Computed values

Calculations on Cs2GeO2 in P-1, triclinic with r²SCAN+rVV10 yield a mean atomic volume of 25.2 Å^3/atom.
Calculations on Li2FeScO4 in I-4m2 with r²SCAN+U yield a mean atomic volume of 9.5 Å^3/atom.